C6H16I2N2Pd (C2/c) by rVV10 (remark: doubtful) → directional harmonic mean hole mass ⟨1/m_h*⟩⁻¹ 2.273 m0
HP-bismuth(III) oxide by PBEsol (remark: doubtful) → directional harmonic mean hole mass ⟨1/m_h*⟩⁻¹ 1.200 m0
O3Sn2Te2Zn3 (P1) by r2SCAN → directional harmonic mean hole mass ⟨1/m_h*⟩⁻¹ 0.344 m0
cadmium diarsenide (CdAs2) (I4122) by HLE17 (remark: doubtful) → directional harmonic mean hole mass ⟨1/m_h*⟩⁻¹ 0.287 m0 [experiment: hole mass 0.346 m_e (tetragonal, single crystal, transverse, cyclotron resonance)]
AlGaIn2N4 (Imm2), biaxially strained by +2% in the (001) plane by GLLB-SC → directional harmonic mean hole mass ⟨1/m_h*⟩⁻¹ 0.812 m0
Hg2Mg2Te5Zn (I-4m2), +2% biaxial strain in (001), no Poisson relaxation by PBEsol → directional harmonic mean hole mass ⟨1/m_h*⟩⁻¹ 0.150 m0, strain-induced change in total energy 6.738 meV per atom, mean in-plane stress σ_∥ (positive = tensile) 1.607 GPa
LaRb2Te4Y (P2/m) by MS1 → directional harmonic mean hole mass ⟨1/m_h*⟩⁻¹ 0.467 m0
Ba2Bi2O5 (P21/c) by LDA → directional harmonic mean hole mass ⟨1/m_h*⟩⁻¹ 1.413 m0